Simulation summary

Crystal; Theory; Remark; Binding energy of the free neutral atom to the sheet (positive if bound) [eV]
Ni adatom on free-standing monolayer 2H-WTe2; rev-vdW-DF2; "the same atoms are lower as another defect; not checked against measurements"; 2.98